First-principles data

Q: What does HSE06 give for YScCTe (space group P63mc)?
A: The computed band gap is 0.0 eV.

Task: estimate the DD-PBE0 result for C2H6N10S2 (space group P-1, #2).
Answer: computed band gap 4.4 eV

Task: estimate the HSE06 result for F1 Li3 S3 Te1 (space group R3m, #160).
Answer: computed band gap 3.4 eV

Task: estimate the MS2 result for Ag6 P1 Sb1 Se6 (space group R3, #146).
Answer: computed band gap 0.9 eV

Task: estimate the HSE06 result for Cu2 Ga2 S5 Zn1 (space group Cm, #8) (-1.2% biaxial strain in the (010) plane).
Answer: computed band gap 1.8 eV

Q: What does r2SCAN+rVV10 give for C2 In2 Ta1 Zr3 (space group P3m1, #156)?
A: The computed band gap is 0.0 eV.

Q: What does TM give for Ge3Sc2Se3Te3 (space group R3m) (+3.6% biaxial strain in the (0001) plane, other dimensions held)?
A: The computed band gap is 0.0 eV.

Q: What does HSEsol+SOC give for Au8 In2 Pb1 Sb4 Sn1 (space group Cmmm, #65)?
A: The computed band gap is 0.0 eV.

Task: estimate the evGW0@r2SCAN result for Ag2ZnIn2S5 (space group Cm).
Answer: computed band gap 1.3 eV

Q: What does MS2 give for Pt1 Se4 Sn1 (space group C2/m, #12)?
A: The computed band gap is 0.8 eV.

Task: estimate the PBEsol+DMFT result for D03 Fe3Si (-4.5% uniaxial strain along [111]).
Answer: computed band gap 0.0 eV
Experiment gives unstrained Fe3Si (Fm-3m) a band gap of 0 eV (metallic, no gap).

Task: estimate the PBEsol+SOC result for Cr1 Ir6 V1 (space group P4/mmm, #123).
Answer: computed band gap 0.0 eV